Formula & System & Theory & Remark & log10[uptake rate on Cu(111) / uptake rate on SiO2] at 250 °C & log10[uptake rate on Cu(111) / uptake rate on SiO2] at 350 °C \\
\hline
bare Cu(111) vs. a-SiO2 (4.1 OH/nm²) & initial uptake of (cyclopentadienyl)tris(dimethylamido)hafnium after the inhibitor 1,3-dimethylimidazol-2-ylidene (100 Pa; a layer with a one-molecule gap in each cell wherever it stays, which leaves SiO2 with none), precursor at 10 Pa & transition-state theory on optB88-vdW//r²SCAN+rVV10 (no better than guessing on published processes) & r2SCAN+rVV10 missed its lab check on sticking probabilities; first steps on ideal surfaces, not a film's selectivity; one patch of a glass that a learned potential made; the slab has a lower form; this approach missed its lab check on selectivity; uptake on Cu(111) is rough; uptake on SiO2 may be too high & -13.0 & -11.9 \\